Crystal & Case & Method & Remark & Energy barrier measured from the isolated adsorbed reactants [eV] \\
\hline
the reaction Ir(acac)(CO)2* + O* → Ir(CH3C(O)CC(CH3)O)(CO)2* + OH* on Ir(111) precovered with 7.4 O per nm² & 1.61 nm² cell, acac: acetylacetonate & RPBE//rev-vdW-DF2 & the barrier may be far too high, as the path may not begin at the reactant's lowest pose & 2.82 \\
reaction CHC(O)CHC(O)O* + O* → CC(O)CHC(O)O* + OH* on the Rh(100) surface & - & rev-vdW-DF2 & this method missed its lab check & 1.07 \\
reaction CCHCH2CHCCHCHC* + O* → CCHCHCHCCHCHC* + OH* on the Pt(111) surface & - & rev-vdW-DF2 & this method missed its lab check & 1.53 \\
the reaction NH2* + O* → NH* + OH* on Si/Ti-terminated C54-TiSi2(131) (axes a < b < c) & - & RPBE//rev-vdW-DF2 & a much lower path may exist & 1.45 \\